{"compound": "BiVO4", "space_group": "Cmmm", "experiment": "BiVO4 (pucherite, Pbcn): density = 6.63 g/cm³ (calculated from unit cell, X-ray)", "method": "DFT-r2SCAN", "lattice parameter along the a axis [angstrom]": 6.979, "b lattice parameter [angstrom]": 7.061, "c-axis length [angstrom]": 3.113, "volumetric mass density [g/cm3]": 7.013, "mean nearest-neighbour (NN) spacing [angstrom]": 1.944}
{"compound": "LuScTa2O8", "space_group": "P2", "system": "under biaxial strain of -0.75% in the (001) plane", "method": "DFT-PBEsol", "lattice parameter along the a axis [angstrom]": 4.852, "b lattice parameter [angstrom]": 5.635, "c-axis length [angstrom]": 5.177, "volumetric mass density [g/cm3]": 8.335, "mean nearest-neighbour (NN) spacing [angstrom]": 1.959, "shortest Sc–X distance (X in the first shell) [angstrom]": 2.092}
{"compound": "AgAu2", "space_group": "Immm", "system": "under biaxial strain of -1.5% in the (001) plane", "method": "DFT-PBEsol", "lattice parameter along the a axis [angstrom]": 2.811, "b lattice parameter [angstrom]": 4.035, "c-axis length [angstrom]": 8.816, "volumetric mass density [g/cm3]": 16.66, "mean nearest-neighbour (NN) spacing [angstrom]": 2.811, "shortest Au–X distance (X in the first shell) [angstrom]": 2.811}
{"compound": "VZn2Al", "space_group": "P4/mmm", "method": "DFT-PBE", "lattice parameter along the a axis [angstrom]": 3.809, "c-axis length [angstrom]": 3.895, "volumetric mass density [g/cm3]": 6.132, "mean nearest-neighbour (NN) spacing [angstrom]": 2.693, "shortest V–X distance (X in the first shell) [angstrom]": 2.693, "distance from vanadium to the furthest atom in its first coordination sphere [angstrom]": 2.724}
{"compound": "Ni2In3", "space_group": "P-3m1", "experiment": "a = 4.39, c = 5.3 Å (δ', D5_13)", "method": "DFT-PBEsol", "lattice parameter along the a axis [angstrom]": 4.343, "c-axis length [angstrom]": 5.277, "volumetric mass density [g/cm3]": 8.895, "mean nearest-neighbour (NN) spacing [angstrom]": 2.614, "shortest In–X distance (X in the first shell) [angstrom]": 2.613, "distance from indium to the furthest atom in its first coordination sphere [angstrom]": 3.127}
{"compound": "NaInI2O6", "space_group": "Pc", "system": "under biaxial strain of -0.75% in the (001) plane", "method": "DFT-PBEsol", "lattice parameter along the a axis [angstrom]": 5.917, "b lattice parameter [angstrom]": 11.15, "c-axis length [angstrom]": 8.750, "volumetric mass density [g/cm3]": 3.809, "mean nearest-neighbour (NN) spacing [angstrom]": 1.921, "shortest In–X distance (X in the first shell) [angstrom]": 1.938}
{"compound": "hexagonal WN", "space_group": "P-6m2", "experiment": "a = 2.893, c = 2.826 Å (delta, hexagonal), density = 15940 kg/m³ (hexagonal)", "method": "DFT-PBE", "lattice parameter along the a axis [angstrom]": 2.868, "c-axis length [angstrom]": 2.902, "volumetric mass density [g/cm3]": 15.89, "mean nearest-neighbour (NN) spacing [angstrom]": 2.202, "shortest W–X distance (X in the first shell) [angstrom]": 2.202, "distance from tungsten to the furthest atom in its first coordination sphere [angstrom]": 2.202}
{"compound": "ordered Zr0.5Ti0.5O2", "space_group": "I-4m2", "experiment": "Zr0.5Ti0.5O2 (orthorhombic, Pbcn): density = 5.06 g/cm³", "method": "DFT-PBE", "lattice parameter along the a axis [angstrom]": 3.919, "c-axis length [angstrom]": 10.26, "volumetric mass density [g/cm3]": 4.278, "mean nearest-neighbour (NN) spacing [angstrom]": 1.999, "shortest Zr–X distance (X in the first shell) [angstrom]": 2.043, "distance from zirconium to the furthest atom in its first coordination sphere [angstrom]": 2.188}
{"compound": "LiLaTi2O6", "space_group": "I-42m", "system": "P = 1.5 GPa", "method": "DFT-PBE", "lattice parameter along the a axis [angstrom]": 5.409, "c-axis length [angstrom]": 7.797, "volumetric mass density [g/cm3]": 4.915, "mean nearest-neighbour (NN) spacing [angstrom]": 2.053, "shortest Li–X distance (X in the first shell) [angstrom]": 2.402, "distance from lithium to the furthest atom in its first coordination sphere [angstrom]": 2.705}
{"compound": "ordered Ge0.5Si2.5N4", "space_group": "I-4", "method": "DFT-PBEsol", "lattice parameter along the a axis [angstrom]": 6.500, "c-axis length [angstrom]": 6.546, "volumetric mass density [g/cm3]": 3.903, "mean nearest-neighbour (NN) spacing [angstrom]": 1.750, "shortest Si–X distance (X in the first shell) [angstrom]": 1.733, "distance from silicon to the furthest atom in its first coordination sphere [angstrom]": 1.763}
{"compound": "PdNiGe", "space_group": "P3m1", "system": "under biaxial strain of -0.8% in the (0001) plane", "experiment": "unstrained PdNiGe (PbFCl type, P4/nmm): density = 9.74 g/cm³ (X-ray density, X-ray diffraction)", "method": "DFT-PBE", "lattice parameter along the a axis [angstrom]": 4.035, "c-axis length [angstrom]": 6.080, "volumetric mass density [g/cm3]": 9.210, "mean nearest-neighbour (NN) spacing [angstrom]": 2.419, "shortest Pd–X distance (X in the first shell) [angstrom]": 2.444, "distance from palladium to the furthest atom in its first coordination sphere [angstrom]": 3.279}
{"compound": "MnFe2CoB2", "space_group": "Cmm2", "method": "DFT-PBEsol", "lattice parameter along the a axis [angstrom]": 4.104, "b lattice parameter [angstrom]": 7.120, "c-axis length [angstrom]": 6.992, "volumetric mass density [g/cm3]": 8.036, "mean nearest-neighbour (NN) spacing [angstrom]": 2.104}
{"compound": "PdNi3Ge4", "space_group": "Pm", "system": "ε_[100] = -3%, uniaxial", "method": "DFT-PBEsol", "lattice parameter along the a axis [angstrom]": 5.262, "b lattice parameter [angstrom]": 3.539, "c-axis length [angstrom]": 5.900, "volumetric mass density [g/cm3]": 8.658, "mean nearest-neighbour (NN) spacing [angstrom]": 2.357, "shortest Ge–X distance (X in the first shell) [angstrom]": 2.293}
{"compound": "HfNbSe4", "space_group": "P2/m", "system": "P = 4 GPa", "method": "r2SCAN+D3(BJ)", "lattice parameter along the a axis [angstrom]": 5.907, "b lattice parameter [angstrom]": 3.539, "c-axis length [angstrom]": 6.156, "volumetric mass density [g/cm3]": 7.578, "mean nearest-neighbour (NN) spacing [angstrom]": 2.595, "shortest Se–X distance (X in the first shell) [angstrom]": 2.588}
{"compound": "LaCu2Si2", "space_group": "I4/mmm", "system": "+4.5% uniaxial strain along [110]", "experiment": "unstrained LaCu2Si2 (ThCr2Si2 type, I4/mmm): a = 4.152, c = 9.932 Å (powder, 300 K, X-ray diffraction)", "method": "DFT-r2SCAN", "lattice parameter along the a axis [angstrom]": 4.226, "c-axis length [angstrom]": 9.737, "volumetric mass density [g/cm3]": 6.162, "mean nearest-neighbour (NN) spacing [angstrom]": 2.577, "shortest La–X distance (X in the first shell) [angstrom]": 3.154, "distance from lanthanum to the furthest atom in its first coordination sphere [angstrom]": 3.294}
{"compound": "ordered Hf0.25Zr0.5Ti0.25O2", "space_group": "Pm", "system": "under biaxial strain of -1.2% in the (001) plane", "method": "DFT-PBEsol", "lattice parameter along the a axis [angstrom]": 5.270, "b lattice parameter [angstrom]": 3.367, "c-axis length [angstrom]": 7.645, "volumetric mass density [g/cm3]": 6.771, "mean nearest-neighbour (NN) spacing [angstrom]": 2.022, "shortest Zr–X distance (X in the first shell) [angstrom]": 2.047}
{"compound": "ordered AlP0.75As0.25", "space_group": "Pm", "system": "under biaxial strain of -1.5% in the (100) plane", "method": "DFT-PBEsol", "lattice parameter along the a axis [angstrom]": 9.613, "b lattice parameter [angstrom]": 3.847, "c-axis length [angstrom]": 9.421, "volumetric mass density [g/cm3]": 2.773, "mean nearest-neighbour (NN) spacing [angstrom]": 2.360, "shortest Al–X distance (X in the first shell) [angstrom]": 2.343}
{"compound": "Li4SrSe2I2", "space_group": "P4/mmm", "system": "-2% uniaxial strain along [110]", "method": "DFT-PBEsol", "lattice parameter along the a axis [angstrom]": 4.642, "c-axis length [angstrom]": 11.34, "volumetric mass density [g/cm3]": 3.582, "mean nearest-neighbour (NN) spacing [angstrom]": 2.663, "shortest Se–X distance (X in the first shell) [angstrom]": 2.461, "distance from selenium to the furthest atom in its first coordination sphere [angstrom]": 2.461}
{"compound": "Ru11Rh", "space_group": "Amm2", "system": "under biaxial strain of +1.2% in the (010) plane", "method": "DFT-r2SCAN", "lattice parameter along the a axis [angstrom]": 8.635, "b lattice parameter [angstrom]": 2.683, "c-axis length [angstrom]": 14.23, "volumetric mass density [g/cm3]": 12.24, "mean nearest-neighbour (NN) spacing [angstrom]": 2.654, "shortest Rh–X distance (X in the first shell) [angstrom]": 2.683}
{"compound": "FeCoNi2", "space_group": "R-3m", "system": "under biaxial strain of -1.5% in the (0001) plane", "method": "DFT-PBEsol", "lattice parameter along the a axis [angstrom]": 2.421, "c-axis length [angstrom]": 24.46, "volumetric mass density [g/cm3]": 9.317, "mean nearest-neighbour (NN) spacing [angstrom]": 2.421, "shortest Ni–X distance (X in the first shell) [angstrom]": 2.421, "distance from nickel to the furthest atom in its first coordination sphere [angstrom]": 2.483}
{"compound": "ScCuS2", "space_group": "P3m1", "experiment": "a = 3.733, c = 6.098 Å (trigonal, single crystal)", "method": "DFT-PBEsol", "lattice parameter along the a axis [angstrom]": 3.702, "c-axis length [angstrom]": 5.917, "volumetric mass density [g/cm3]": 4.081, "mean nearest-neighbour (NN) spacing [angstrom]": 2.324, "shortest S–X distance (X in the first shell) [angstrom]": 2.246, "distance from sulfur to the furthest atom in its first coordination sphere [angstrom]": 2.527}
{"compound": "PtNiCu2", "space_group": "R3m", "method": "DFT-PBEsol", "lattice parameter along the a axis [angstrom]": 2.622, "c-axis length [angstrom]": 24.77, "volumetric mass density [g/cm3]": 12.86, "mean nearest-neighbour (NN) spacing [angstrom]": 2.513, "shortest Cu–X distance (X in the first shell) [angstrom]": 2.465, "distance from copper to the furthest atom in its first coordination sphere [angstrom]": 2.655}
{"compound": "TiMo2ReS8", "space_group": "Pmm2", "system": "under biaxial strain of +1% in the (010) plane", "method": "PBE+D3(BJ)", "lattice parameter along the a axis [angstrom]": 3.218, "b lattice parameter [angstrom]": 11.65, "c-axis length [angstrom]": 5.579, "volumetric mass density [g/cm3]": 5.418, "mean nearest-neighbour (NN) spacing [angstrom]": 2.396, "shortest Re–X distance (X in the first shell) [angstrom]": 2.390}
{"compound": "ScIn2GaO6", "space_group": "R3", "method": "DFT-PBE", "lattice parameter along the a axis [angstrom]": 5.384, "c-axis length [angstrom]": 14.36, "volumetric mass density [g/cm3]": 6.088, "mean nearest-neighbour (NN) spacing [angstrom]": 2.045}